Within DFT (PBE), tetragonal Br2CsFPb [P4/mmm] (-0.75% uniaxial strain along [110]) is found to have a m_h* (harmonic average over directions) of 0.232 m_e, a strain-induced change in total energy of 0.134 meV atom⁻¹ and a longitudinal stress in uniaxial tension (+) or compression (−) of -0.132 GPa.
Y3Si6N11 [P4bm] (+3% biaxial strain in the (001) plane, other dimensions held) was studied in DFT (r2SCAN), where its m_h* (harmonic average over directions) equals 1.904 m_e, its strain-induced change in total energy equals 25.75 meV atom⁻¹ and its mean in-plane stress σ_∥ (positive = tensile) equals 11.36 GPa.
rhombohedral Al2GaLuO6 [R3] was studied in DFT (PBE) (remark: doubtful), where its m_h* (harmonic average over directions) equals 2.200 m_e.
Ga7AlP8 [P-4m2] (+2.4% biaxial strain in the (001) plane) was studied in r2SCAN+D3(BJ), where its m_h* (harmonic average over directions) equals 0.240 m_e, its strain-induced change in total energy equals 10.38 meV atom⁻¹ and its mean in-plane stress σ_∥ (positive = tensile) equals 3.364 GPa.
RbCsMg2F6 [P4/mmm] was studied in DFT (PBEsol) (remark: doubtful), where its m_h* (harmonic average over directions) equals 2.198 m_e.
monoclinic silica [C2/c] (+1.6% biaxial strain in the (010) plane, other dimensions held) was studied in DFT (PBEsol) (remark: doubtful), where its m_h* (harmonic average over directions) equals 2.424 m_e.
tetragonal zirconium titanate [I-4m2] was studied in r2SCAN+rVV10, where its m_h* (harmonic average over directions) equals 2.668 m_e.
PF4Br [P4/nmm] was studied in DFT (PBE) (remark: doubtful), where its m_h* (harmonic average over directions) equals 3.334 m_e.
monoclinic LaO6Sc2Y [Cm] (+2% biaxial strain in the (001) plane, other dimensions held) was studied in vdW-DF-cx, where its m_h* (harmonic average over directions) equals 2.391 m_e.
orthorhombic HfO8Zr3 [Amm2] was studied in DFT (PBEsol) (remark: doubtful), where its m_h* (harmonic average over directions) equals 1.619 m_e.
cubic barium stannate [Pm-3m] (-1% uniaxial strain along [001]) was studied in DFT (PBE) (remark: doubtful), where its m_h* (harmonic average over directions) equals 1.012 m_e.
Within DFT (PBE), tetragonal aluminum tantalate [P-4m2] (at 16 GPa) (remark: doubtful) is found to have a m_h* (harmonic average over directions) of 1.101 m_e.
Within DFT (r2SCAN), CaV2O6 [C2/m] (at 1.5 GPa) is found to have a m_h* (harmonic average over directions) of 3.150 m_e.
Within revPBE+D3(BJ), CaPbO2 [Pmma] is found to have a m_h* (harmonic average over directions) of 0.254 m_e.
Within DFT (PBE), rhombohedral LiNaO6TaV [R3] (+1.2% biaxial strain in the (11-20) plane) is found to have a m_h* (harmonic average over directions) of 2.557 m_e.
W3MoS8 [P-6m2] (at 6 GPa) was studied in DFT (r2SCAN), where its m_h* (harmonic average over directions) equals 0.503 m_e.
Within DFT (LDA), orthorhombic Al3AsGa3P5 [Pmm2] is found to have a m_h* (harmonic average over directions) of 0.246 m_e.
rhombohedral C2CaK2O6 [R-3m] (+3% biaxial strain in the (0001) plane) was studied in DFT (r2SCAN) (remark: doubtful), where its m_h* (harmonic average over directions) equals 2.521 m_e.
Within BLYP, Pb2ZrTiO6 [Pmm2] (remark: doubtful: it relaxed to a cell whose proportions differ from the given one's by over 8%) is found to have a m_h* (harmonic average over directions) of 0.666 m_e, a polycrystalline shear modulus in the Voigt-Reuss-Hill approximation of 26.97 GPa, an E_Hill of 69.86 GPa, a ν_VRH of 0.295 and a longitudinal wave speed c_L in a polycrystal of 3.658 km s⁻¹. In the lab, PbZr0.5Ti0.5O3 (alloy) shows a shear modulus of 30 GPa (ceramic, sample possibly porous).
Within DFT (PBE), monoclinic CuILi2S3Te [Cm] (+2% biaxial strain in the (010) plane, other dimensions held) is found to have a m_h* (harmonic average over directions) of 0.756 m_e and a strain-induced change in total energy of 2.708 meV atom⁻¹.
NaLa2FeO6 [R-3] (-1% biaxial strain in the (11-20) plane) was studied in LAK (remark: doubtful), where its m_h* (harmonic average over directions) equals 4.231 m_e.
Within DFT (r2SCAN), orthorhombic O9Pb3Ti2Zr [Cmmm] (at 5 GPa) is found to have a m_h* (harmonic average over directions) of 0.484 m_e.
trigonal C2PtRb2 [P-3m1] (on the lattice of Cs2PtC2) was studied in PW91 (remark: doubtful), where its m_h* (harmonic average over directions) equals 0.470 m_e.
Li7AgO4 [P-43m] was studied in rSCAN, where its m_h* (harmonic average over directions) equals 1.849 m_e.
Sc2InGaO6 [Cm] (-0.75% uniaxial strain along [010]) was studied in DFT (PBE) (remark: doubtful), where its m_h* (harmonic average over directions) equals 2.569 m_e.
Within DFT (PBE), tetragonal BrClCsISn [P4/mmm] (+1.2% uniaxial strain along [100]) is found to have a m_h* (harmonic average over directions) of 0.062 m_e and a longitudinal stress in uniaxial tension (+) or compression (−) of 0.434 GPa.
scheelite-type hafnium germanate was studied in DFT (r2SCAN) (remark: doubtful), where its m_h* (harmonic average over directions) equals 1.440 m_e.
Within DFT (r2SCAN), tetragonal Na3O8Ta [I-42m] (remark: doubtful) is found to have a m_h* (harmonic average over directions) of 5.059 m_e.
orthorhombic BaF2 [Pnma] was studied in DFT (r2SCAN), where its m_h* (harmonic average over directions) equals 2.377 m_e.
rhombohedral Al2SeTe [R3m] was studied in PBE+D3(BJ), where its m_h* (harmonic average over directions) equals 0.329 m_e, its polycrystalline shear modulus in the Voigt-Reuss-Hill approximation equals 17.05 GPa, its E_Hill equals 42.56 GPa, its stiffness matrix element C11 equals 80.82 GPa and its stiffness matrix element C12 equals 20.91 GPa.
Within WC, an ultrathin sheet of gallium telluride is found to have a m_h* (harmonic average over directions) of 1.728 m_e.
Within GFN1-xTB (tight binding), Si5GeN8 [Pm] (+3% biaxial strain in the (001) plane, other dimensions held) is found to have a m_h* (harmonic average over directions) of 1.867 m_e, a strain-induced change in total energy of 26.09 meV atom⁻¹ and a mean in-plane stress σ_∥ (positive = tensile) of 11.34 GPa.